Computed values

crystal, space group, theory, calculated VBM–CBM gap [eV]
Zn2HgCdTe4, "Cm, No. 8", DD-RSH-CAM, 1.48